First-principles data

DFT-HSE06 gives the (101) surface of YScAs in P4/nmm (10.8 Å film) a calculated band gap of 0.00 eV.

DFT-HSE06 gives a Zn substitutional on Co (Zn(Co)) in Co2ZrSi2 in I4/mmm (1 in 10) a density of states within about 0.4 eV of the Fermi level of 0.328 states/eV per atom.

DFT (LDA) gives a neutral Mn monovacancy (V(Mn)) in Na2MnSnO4 in P2/m (32-atom cell) a density of states within about 0.4 eV of the Fermi level of 0.085 states/eV per atom, a spin polarisation near the Fermi level of 71.63 %, a net spin moment of the cell of 12.77 μB and a largest spin moment on one atom of 4.545 μB.

r2SCAN+D4 predicts that the double perovskite Sr2LuBiO6(0 1 0) surface (11.9 Å film) has an ionization energy of 5.76 eV.

DFT-HSE06 gives neutral Sn on the Se site (Sn(Se)) (site 2 of 2) in La4SnSbSe2 in P2/m (32-atom cell) a density of states within about 0.4 eV of the Fermi level of 0.243 states/eV per atom.

MS-PBEl predicts that a neutral Rb vacancy (8-fold site) in Rb2AsP2 in Fmmm (50-atom cell) (remark: doubtful: the moment doesn't fit the electron count, so bands are partly filled on this k-mesh) has a net spin moment of the cell of 0.696 μB and a largest spin moment on one atom of 0.022 μB.

optPBE-vdW gives the (11-20) surface of Ca4PdAu2Ag in R-3m (12.6 Å film) a density of states within about 0.2 eV of the Fermi level of 0.662 states/eV per atom.

HSE12s predicts that the Ni3Fe(11-20) surface in R-3m (6.2 Å film) (remark: doubtful: the run may have ended in a false, metastable or unconverged electronic or spin state) has a net magnetic moment of 1.52 μB/atom.

DFT-r2SCAN predicts that a Pt substitutional on Pd (Pt(Pd)) (site 1 of 4) in Pd13Al9 in P-3m1 (1 in 26) has a substitution energy of -0.10 eV.

DFT (LDA) gives the K2AgVSe4(1 0 0) surface in Fddd (7.3 Å film) a net magnetic moment of 0.17 μB/atom.

r2SCAN+D3(BJ) gives a Cl substitutional on O (Cl(O)) in Y4O in Pm-3m (1 in 8) a substitution energy of 2.49 eV.

DFT-r2SCAN predicts that the BaCu2HfSe4(0 0 1) surface in I222 (8.5 Å film) has an electron affinity of 3.31 eV.

HSE06+D3(BJ) predicts that In2AlGaSe3Te in Pm has a formation energy of -0.58 eV/atom.

r2SCAN+rVV10 predicts that a neutral O self-interstitial (O(i)) in MgZnGa4O8 in R3m (28-atom cell, from the pure elements) has a formation energy of 2.48 eV.

DFT-HSE06 predicts that the AuCoS2(11-20) surface in P6_3/mmc (8.3 Å film) has a calculated band gap of 1.14 eV.

HSE03 predicts that La substituting for Ti (14-fold site) in Ti in P6/mmm (5.56% La) has a density of states within about 0.4 eV of the Fermi level of 0.830 states/eV per atom.

DFT-HSE06 predicts that the (110) surface of Hf2FeCu in Fm-3m (6.7 Å film) has a density of states within about 0.2 eV of the Fermi level of 0.472 states/eV per atom, a spin polarisation near the Fermi level of 1.59 % and a largest spin moment on one atom of 2.349 μB.

DFT (LDA) gives the wolframite-type magnesium molybdate(0 0 1) surface (4.9 Å film) an ionization energy of 8.17 eV.

DFT-r2SCAN gives a Re substitutional on Si (Re(Si)) in α-quartz silica (1 in 9) a calculated gap between filled and empty levels of 1.357 eV.

DFT-r2SCAN predicts that the TmSeO3Cl(0 1 0) surface in Pnma (6.9 Å film) has a surface energy of 0.45 J/m2.

HISS gives RbSrCl3 in Pnma a mean electron effective mass of 0.42 m_e.

r2SCAN+D3(BJ)-ATM predicts that the AcHO2(1 0 0) surface in P2_1/m (4.3 Å film) has an ionization energy of 4.74 eV.

HISS gives MgScZnIn in F-43m a density of states within about 0.2 eV of the Fermi level of 0.285 states/eV per atom and a mean Fermi velocity of 7.064 10⁵ m/s.

DFT-HSE06 predicts that the AgSn2Sb(11-20) surface in R-3m (6.3 Å film) has a calculated band gap of 0.00 eV.

optB88-vdW predicts that Co substituting for Al in Ca3Al3Si2NbO14 in P321 (1 in 6) has a net spin moment of the cell of 4 μB and a largest spin moment on one atom of 2.858 μB.

DFT-r2SCAN predicts that the WMo2Al8(1 0 0) surface in C2/m (13.5 Å film) has a surface energy of 2.47 J/m2.

DFT-r2SCAN gives La6Ge3I5 in P-1 a lattice constant a of 4.465 Å, a lattice constant b of 10.03 Å and a lattice constant c of 12.16 Å.

DFT-r2SCAN predicts that a Pb substitutional on In (Pb(In)) in Pt3In in C2/m (1 in 8) has a density of states within about 0.4 eV of the Fermi level of 0.603 states/eV per atom.

DFT-PBEsol gives Sc3In2Al3N8 in P3m1 a formation energy of -1.12 eV/atom.

DFT-PBEsol predicts that the Y6Au5Sn(0 1 0) surface in Cmmm (22.8 Å film) has a work function of 3.43 eV.

DFT-HSE06 predicts that the LaAg5Zn7(1 0 0) surface in C2 (13.7 Å film) has a calculated band gap of 0.00 eV.

HSEsol gives Sr2FeO3F in I4mm a calculated widest gap near the Fermi level of 3.708 eV, a calculated gap between filled and empty levels of 3.708 eV and a largest spin moment on one atom of 4.038 μB.